Calculated properties

Formula; Case; Theory; Remark; Result
gas-phase reaction HF + Si(NH2)3 → H + SiF(NH2)3; "second reactant: a molecular model of a K centre, which is a threefold Si with an unpaired electron; surface modeled: silicon nitride"; transition-state theory with Eckart tunneling on PW6B95-D3(BJ)//ωB97X-D3(BJ); not checked against measurements; "decadic logarithm of the reaction rate constant in cm³ per molecule per second at 100 °C in the high-pressure limit -18.5; decadic logarithm of the reaction rate constant in cm³ per molecule per second at 200 °C in the high-pressure limit -17.4; decadic logarithm of the reaction rate constant in cm³ per molecule per second at 300 °C in the high-pressure limit -16.7; decadic logarithm of the reaction rate constant in cm³ per molecule per second at 400 °C in the high-pressure limit -16.1"
gas-phase abstraction Ru(CH2CHCHCH2)(PhEt) + H → Ru(cyclo[C(CH2CH2)CHCHCHCHCH])(CH2CHCHCH2) + H2; PhEt: ethylbenzene; transition-state theory with Eckart tunneling on PW6B95-D3(BJ)//ωB97X-D3(BJ); not checked against measurements; "decadic logarithm of the reaction rate constant in cm³ per molecule per second at 100 °C in the high-pressure limit -15.2; decadic logarithm of the reaction rate constant in cm³ per molecule per second at 200 °C in the high-pressure limit -14.4; decadic logarithm of the reaction rate constant in cm³ per molecule per second at 300 °C in the high-pressure limit -13.8; decadic logarithm of the reaction rate constant in cm³ per molecule per second at 400 °C in the high-pressure limit -13.3"
the gas-phase oxidative addition RhCl(PF3)2 + NH3 → RhH(NH2)Cl(PF3)2; -; transition-state theory with Eckart tunneling on ωB97M-V//ωB97X-D3(BJ); "this method missed its lab check on rates; may be far slower at low pressure; the pair may be trapped as a complex"; "decadic logarithm of the reaction rate constant in cm³ per molecule per second at 100 °C in the high-pressure limit -21.7; decadic logarithm of the reaction rate constant in cm³ per molecule per second at 200 °C in the high-pressure limit -20.0; decadic logarithm of the reaction rate constant in cm³ per molecule per second at 300 °C in the high-pressure limit -18.9; decadic logarithm of the reaction rate constant in cm³ per molecule per second at 400 °C in the high-pressure limit -18.0"
the gas-phase ligand exchange NbBr5 + Al(CH3)3 → Nb(CH3)Br4 + Al(CH3)2Br; -; transition-state theory with Eckart tunneling on r²SCAN-D4//ωB97X-D3(BJ); "not checked against measurements; one step's saddle wasn't found in DFT; overstated, as the saddle lies below the reactants"; "decadic logarithm of the reaction rate constant in cm³ per molecule per second at 100 °C in the high-pressure limit -10.4; decadic logarithm of the reaction rate constant in cm³ per molecule per second at 200 °C in the high-pressure limit -11.4; decadic logarithm of the reaction rate constant in cm³ per molecule per second at 300 °C in the high-pressure limit -12.1; decadic logarithm of the reaction rate constant in cm³ per molecule per second at 400 °C in the high-pressure limit -12.6"
the gas-phase reaction Al(CH3CH(CH3)O)(CH3)2 + SiH3OSiOSiH3 → Al(Si(CH3)(OSiH3)2)(CH3CH(CH3)O)(CH3); "second reactant: a molecular model of a twofold Si, which is a silylene; surface modeled: silica"; transition-state theory with Eckart tunneling on PBE0-D3(BJ)//ωB97X-D3(BJ); "not checked against measurements; overstated, as the saddle lies below the reactants"; "decadic logarithm of the reaction rate constant in cm³ per molecule per second at 100 °C in the high-pressure limit -10.8; decadic logarithm of the reaction rate constant in cm³ per molecule per second at 200 °C in the high-pressure limit -12.1; decadic logarithm of the reaction rate constant in cm³ per molecule per second at 300 °C in the high-pressure limit -12.9; decadic logarithm of the reaction rate constant in cm³ per molecule per second at 400 °C in the high-pressure limit -13.4"
gas-phase reaction Si(CH3)3(OCH3) + cyclo[NHSiH2NHSiH2] → Si(CH3)3(NHSiH2NHSiH2OCH3); "second reactant: a molecular model of a silazane ring of two Si; surface modeled: silicon nitride"; transition-state theory with Eckart tunneling on r²SCAN-D4//ωB97X-D3(BJ); "not checked against measurements; a structure keeps a stray imaginary mode"; "decadic logarithm of the reaction rate constant in cm³ per molecule per second at 100 °C in the high-pressure limit -24.1; decadic logarithm of the reaction rate constant in cm³ per molecule per second at 200 °C in the high-pressure limit -22.6; decadic logarithm of the reaction rate constant in cm³ per molecule per second at 300 °C in the high-pressure limit -21.6; decadic logarithm of the reaction rate constant in cm³ per molecule per second at 400 °C in the high-pressure limit -20.9"
gas-phase reaction WCl5 + cyclo[OSiH2OSiH2] → W(OSiH2OSiH2Cl)Cl4; "second reactant: a molecular model of a siloxane ring of two Si; surface modeled: silica"; transition-state theory with Eckart tunneling on ωB97M-V//ωB97X-D3(BJ); "not checked against measurements; overstated, as the saddle lies below the reactants; strong spin-orbit coupling is left out"; "decadic logarithm of the reaction rate constant in cm³ per molecule per second at 100 °C in the high-pressure limit -9.6; decadic logarithm of the reaction rate constant in cm³ per molecule per second at 200 °C in the high-pressure limit -9.6; decadic logarithm of the reaction rate constant in cm³ per molecule per second at 300 °C in the high-pressure limit -9.9; decadic logarithm of the reaction rate constant in cm³ per molecule per second at 400 °C in the high-pressure limit -10.4"
gas-phase reaction HN(CH3)2 + Si(CH3)(OSiH3)3 → CH4 + Si(OSiH3)3(N(CH3)2); "second reactant: a molecular model of a methyl; surface modeled: a low-k organosilicate"; transition-state theory with Eckart tunneling on PBE0-D3(BJ)//ωB97X-D3(BJ); not checked against measurements; "decadic logarithm of the reaction rate constant in cm³ per molecule per second at 100 °C in the high-pressure limit -38.0; decadic logarithm of the reaction rate constant in cm³ per molecule per second at 200 °C in the high-pressure limit -33.1; decadic logarithm of the reaction rate constant in cm³ per molecule per second at 300 °C in the high-pressure limit -29.8; decadic logarithm of the reaction rate constant in cm³ per molecule per second at 400 °C in the high-pressure limit -27.5"
gas-phase ligand exchange Rh(CH2CHCHCH2)Cp + AlCl3 → Rh(CH2CHCHCH2)Cl + AlCpCl2; -; transition-state theory with Eckart tunneling on ωB97M-V//ωB97X-D3(BJ); "not checked against measurements; in ωB97M-V at 300 °C it's limited by the products' separation, so only an upper bound; overstated, as the saddle lies below the reactants"; "decadic logarithm of the reaction rate constant in cm³ per molecule per second at 100 °C in the high-pressure limit -28.7; decadic logarithm of the reaction rate constant in cm³ per molecule per second at 200 °C in the high-pressure limit -24.3; decadic logarithm of the reaction rate constant in cm³ per molecule per second at 300 °C in the high-pressure limit -21.5; decadic logarithm of the reaction rate constant in cm³ per molecule per second at 400 °C in the high-pressure limit -19.5"
abstraction Al(CH3)3(g) + CH3(g) → Al(CH2)(CH3)2(g) + CH4(g); -; transition-state theory with Eckart tunneling on CCSD(T)//ωB97X-D3(BJ); this method's rates of abstraction were about tenfold off measurements; "decadic logarithm of the reaction rate constant in cm³ per molecule per second at 100 °C in the high-pressure limit -18.4; decadic logarithm of the reaction rate constant in cm³ per molecule per second at 200 °C in the high-pressure limit -17.2; decadic logarithm of the reaction rate constant in cm³ per molecule per second at 300 °C in the high-pressure limit -16.4; decadic logarithm of the reaction rate constant in cm³ per molecule per second at 400 °C in the high-pressure limit -15.8"
gas-phase oxidative addition Ir(C2H4)(acac) + H2O → IrH(C2H4)(acac)(OH); acac: acetylacetonate; transition-state theory with Eckart tunneling on r²SCAN-D4//ωB97X-D3(BJ); "the same calculation in ωB97M-V missed its lab check on rates; overstated, as the saddle lies below the reactants; may be far slower at low pressure"; "decadic logarithm of the reaction rate constant in cm³ per molecule per second at 100 °C in the high-pressure limit -9.3; decadic logarithm of the reaction rate constant in cm³ per molecule per second at 200 °C in the high-pressure limit -9.2; decadic logarithm of the reaction rate constant in cm³ per molecule per second at 300 °C in the high-pressure limit -9.2; decadic logarithm of the reaction rate constant in cm³ per molecule per second at 400 °C in the high-pressure limit -9.2"
the gas-phase oxidative addition Co(CO)3 + CH3CH2I → Co(C2H5)I(CO)3; -; transition-state theory with Eckart tunneling on r²SCAN-D4//ωB97X-D3(BJ); "the same calculation in ωB97M-V missed its lab check on rates; may be far slower at low pressure; backside and radical paths weren't searched"; "decadic logarithm of the reaction rate constant in cm³ per molecule per second at 100 °C in the high-pressure limit -17.2; decadic logarithm of the reaction rate constant in cm³ per molecule per second at 200 °C in the high-pressure limit -16.7; decadic logarithm of the reaction rate constant in cm³ per molecule per second at 300 °C in the high-pressure limit -16.3; decadic logarithm of the reaction rate constant in cm³ per molecule per second at 400 °C in the high-pressure limit -16.0"
oxidative addition Ir(CH2CHCH2)(CO)2(g) + HCl(g) → IrH(CH2CHCH2)Cl(CO)2(g); -; transition-state theory with Eckart tunneling on PBE0-D3(BJ)//ωB97X-D3(BJ); "the same calculation in ωB97M-V missed its lab check on rates; may be far slower at low pressure"; "decadic logarithm of the reaction rate constant in cm³ per molecule per second at 100 °C in the high-pressure limit -17.8; decadic logarithm of the reaction rate constant in cm³ per molecule per second at 200 °C in the high-pressure limit -16.9; decadic logarithm of the reaction rate constant in cm³ per molecule per second at 300 °C in the high-pressure limit -16.2; decadic logarithm of the reaction rate constant in cm³ per molecule per second at 400 °C in the high-pressure limit -15.7"
addition MoO2I2(g) + SiH4(g) → Mo(SiH3O)(OH)I2(g); -; transition-state theory with Eckart tunneling on PW6B95-D3(BJ)//ωB97X-D3(BJ); "not checked against measurements; needs a change of spin, so may be far slower; may be far slower at low pressure; a path in another spin may be far faster"; "log10 of the high-pressure-limit rate constant (cm³ molecule⁻¹ s⁻¹) for the singlet pathway at 100 °C -36.4; log10 of the high-pressure-limit rate constant (cm³ molecule⁻¹ s⁻¹) for the singlet pathway at 200 °C -31.8; log10 of the high-pressure-limit rate constant (cm³ molecule⁻¹ s⁻¹) for the singlet pathway at 300 °C -28.6; log10 of the high-pressure-limit rate constant (cm³ molecule⁻¹ s⁻¹) for the singlet pathway at 400 °C -26.4"
vapor-phase conversion of TaF5 and SiH2I2 into TaF4I and SiH2FI by exchange of ligands; -; transition-state theory with Eckart tunneling on PBE0-D3(BJ)//ωB97X-D3(BJ); not checked against measurements; "decadic logarithm of the reaction rate constant in cm³ per molecule per second at 100 °C in the high-pressure limit -21.6; decadic logarithm of the reaction rate constant in cm³ per molecule per second at 200 °C in the high-pressure limit -20.2; decadic logarithm of the reaction rate constant in cm³ per molecule per second at 300 °C in the high-pressure limit -19.2; decadic logarithm of the reaction rate constant in cm³ per molecule per second at 400 °C in the high-pressure limit -18.5"
gas-phase protolysis Ni(tmeda)Cl2 + HI → Ni(tmeda)ClI + HCl; tmeda: tetramethylethylenediamine; transition-state theory with Eckart tunneling on PBE0-D3(BJ)//ωB97X-D3(BJ); the same calculation in ωB97M-V missed its lab check on rates; "decadic logarithm of the reaction rate constant in cm³ per molecule per second at 100 °C in the high-pressure limit -11.9; decadic logarithm of the reaction rate constant in cm³ per molecule per second at 200 °C in the high-pressure limit -12.4; decadic logarithm of the reaction rate constant in cm³ per molecule per second at 300 °C in the high-pressure limit -12.6; decadic logarithm of the reaction rate constant in cm³ per molecule per second at 400 °C in the high-pressure limit -12.8"